DFT results

CoFe5Mn2 (space group P3m1, No. 156), Zn_Mn (next to 6 Fe and 6 Mn), doped with 25% zinc by PBEsol+DMFT -> largest paramagnetic-state d-shell local moment at long times 2.976 μ_B, maximum instantaneous local moment of a d shell 3.324 μ_B
ScLa3As4Te4 (space group Pm, No. 6) by DFT-HSE06 -> density 6.576 g/cm³, mean distance to the closest neighbouring atom 2.923 Å, length of lattice vector a 7.716 Å, b-axis lattice constant 4.103 Å, unit cell dimension c 10.14 Å, conventional unit cell angle β 90.64 °
Ag2LaLiP2(10-10) (space group P-3m1, No. 164), 14.8 Å thick by DFT-r2SCAN -> computed energy gap 0.3 eV
Sn4In3AgBa2 (space group C222, No. 21), Ga_Sn (site 1 of 3), 1 of 12 replaced by DFT-r2SCAN (remark: doubtful: it includes the strain energy of another functional's geometry) -> substitutional energy -0.2 eV